Q: What does rev-vdW-DF2 give for CH3C(O)2CC(CH2)O* dissociation into CH3C(O)O* and CH2C(C)O* on Mo(111) (remark: this method missed its lab check)?
A: The activation energy from the adsorbed reactant is 0.49 eV.

Task: estimate the optB88-vdW//rev-vdW-DF2 result for SiF2(CH3)2* → SiF(CH3)2* + F* on Ru(0001) (remark: the same calculation in rev-vdW-DF2 missed its lab check; DFT didn't follow the whole path).
Answer: activation energy from the adsorbed reactant 0.86 eV and transition-state energy relative to the gas-phase reactant 0.36 eV